Simulation summary

rhodium (Rh) (Cmcm, #63)
functional: r2SCAN
formation energy: 0.1 eV/atom

Rb$_{2}$Th(BO$_{3}$)$_{2}$ (R$\bar{3}$m, #166)
functional: r2SCAN shifted to the HSE06 gap
refractive index at long wavelengths: 1.69
electronic permittivity: 2.85
refractive index at 589 nm: 1.70
birefringence at long wavelengths: 0.069
birefringence at 589 nm: 0.074
Abbe number: 57

Fe$_{3}$ZnAl$_{4}$ (P4/mmm, #123)
functional: r2SCAN
electrons per atom (filled shells, Fe 3d): 6.9
band centre from the Fermi level (filled shells, Fe 3d): -2.84 eV
electrons per atom (filled shells, Zn 3d): 9.9
band centre from the Fermi level (filled shells, Zn 3d): -8.29 eV
electrons per atom (filled shells, Al 3p): 2.6
band centre from the Fermi level (filled shells, Al 3p): -4.50 eV

Ba$_{2}$AgAl$_{2}$ (C2/c, #15)
functional: r2SCAN
volume: 31 Å³/atom

XeF$_{3}$ (P2$_{1}$/c, #14)
functional: r2SCAN+rVV10
electron density of states mass: 3.4 m_e
effective density of conduction states at 300 K: 1.6e+20 per cm³
distance to the next conduction band: 0.00 eV
hole mass: 13 m_e
hole density of states mass: 17 m_e
effective density of valence states at 300 K: 1.8e+21 per cm³

Sn$_{4}$SbSe$_{3}$ (I4/mmm, #139)
functional: r2SCAN+rVV10
interband ε2 (0.5 eV): 38
interband ε2 (0.75 eV): 35
interband ε2 (1 eV): 39
interband ε2 (1.25 eV): 44
interband ε2 (1.5 eV): 44
interband ε2 (2 eV): 33

BaNi$_{2}$AsP (I4mm, #107)
functional: r2SCAN
interband ε2 (3 eV): 5.1
interband ε2 (5 eV): 7.6

VRh$_{2}$Ir (Ama2, #40)
functional: r2SCAN
unscreened plasma energy of free electrons: 4.92 eV
least unscreened plasma energy over polarisations: 4.81 eV
lowest plasmon: 10.53 eV
sunlight absorbed by an opaque piece: 32 %
daylight through a 10 nm film: 5 %
width of hyperbolic range: 0.00 eV

LaIrGeSi$_{2}$ (I4mm, #107)
functional: r2SCAN
volume: 19 Å³/atom

Ti$_{3}$Ni$_{2}$Rh$_{2}$As$_{4}$ (Pm, #6)
functional: r2SCAN
volume: 15 Å³/atom

La$_{3}$Zn$_{2}$Sn (P$\bar{3}$m1, #164)
functional: r2SCAN
states at Fermi level with spin-orbit coupling: 0.86 per eV per atom

Fr2PdTe2 (Immm)
functional: r2SCAN+rVV10 shifted to the HSE06 gap
refractive index at 589 nm (along a): 5.09
refractive index at 589 nm (along b): 3.23
refractive index at 589 nm (along c): 2.47